Computed values

monoclinic VPrOSe2 (C2/m), (001) in-plane biaxial strain of -1% by hybrid DFT (HSE06) => net magnetization 0.8 μB per atom
wolframite nickel tungstate by vdW-DF2 => net magnetization 0.3 μB per atom